According to r2SCAN+SOC, Fe2W Laves phase has a W orbital moment for magnetization along the c axis of -0.047 μB.

At the r2SCAN+SOC level, manganese monosilicide [P21/c, no. 14] shows an orbital magnetic moment of manganese with spins along [0.88 0 1] of 0.028 μB and an orbital moment μ_L of Mn for b-axis magnetisation of 0.027 μB.

According to r2SCAN+SOC, Ni4IrCu [C2/m] has an orbital moment μ_L of Ir for b-axis magnetisation of 0.113 μB, an orbital moment μ_L of Cu for b-axis magnetisation of -0.004 μB, a m_orb(Ir) for M ∥ [4 0 −1] of 0.103 μB and a m_orb(Cu) for M ∥ [4 0 −1] of 0.003 μB.

At the r2SCAN+SOC level, KFeC2O6 [R-3, no. 148] shows an orbital magnetic moment of iron with spins along [0.62 1 −0.95] of 0.016 μB and an orbital magnetic moment of iron with spins along [−0.01 1 0.05] of 0.015 μB.

At the r2SCAN+SOC level, CrRh2 intermetallic [P63/mmc, no. 194] shows a m_orb(Cr) for M ∥ [120] of 0.028 μB, a m_orb(Rh) for M ∥ [120] of 0.016 μB and a Cr orbital moment for magnetization along the c axis of 0.000 μB.

At the r2SCAN+SOC level, manganese chromium fluoride (Mn2CrF6) [P42/mnm, no. 136] shows a Mn orbital moment for magnetization along the c axis of 0.002 μB, an orbital moment per Mn atom (M ∥ a) of 0.002 μB and an orbital moment per Cr atom (M ∥ a) of -0.017 μB.

According to r2SCAN+SOC, manganese palladium antimonide (MnPd5Sb) [P4/mmm, no. 123] has a Mn orbital moment for magnetization along the c axis of 0.016 μB and an orbital moment per Mn atom (M ∥ a) of 0.014 μB.

At the r2SCAN+SOC level, Y2MnRu3 intermetallic [R-3m, no. 166] shows an Y orbital moment for magnetization along the c axis of -0.005 μB, a Mn orbital moment for magnetization along the c axis of 0.008 μB, a Ru orbital moment for magnetization along the c axis of 0.009 μB, an orbital moment per Y atom (M ∥ a) of 0.005 μB, an orbital moment per Mn atom (M ∥ a) of 0.023 μB and an orbital moment per Ru atom (M ∥ a) of 0.018 μB.

At the r2SCAN+SOC level, Ti2FeCoIr2In2 [P-4m2] shows a Fe orbital moment for magnetization along the c axis of 0.082 μB, a Co orbital moment for magnetization along the c axis of 0.043 μB, a m_orb(Fe) for M ∥ [110] of 0.081 μB and a m_orb(Co) for M ∥ [110] of 0.044 μB.

According to r2SCAN+SOC, V2MnCoIr2Ga2 [P-4m2] has a V orbital moment for magnetization along the c axis of 0.003 μB, a Mn orbital moment for magnetization along the c axis of 0.029 μB, a Co orbital moment for magnetization along the c axis of 0.027 μB, an orbital moment per V atom (M ∥ a) of 0.013 μB, an orbital moment per Mn atom (M ∥ a) of 0.015 μB and an orbital moment per Co atom (M ∥ a) of 0.030 μB.

At the r2SCAN+SOC level, NiRhPtZn intermetallic [I-4m2, no. 119] shows a Rh orbital moment for magnetization along the c axis of 0.022 μB, a Pt orbital moment for magnetization along the c axis of 0.055 μB, an orbital moment per Ni atom (M ∥ a) of 0.051 μB, an orbital moment per Rh atom (M ∥ a) of 0.036 μB and an orbital moment per Pt atom (M ∥ a) of 0.071 μB.

At the r2SCAN+SOC level, sodium scandium chromium sulfide (Na2ScCrS4) [P2/m, no. 10] shows an orbital moment μ_L of Cr for b-axis magnetisation of -0.017 μB and an orbital magnetic moment of chromium with spins along [0.31 0 1] of -0.018 μB.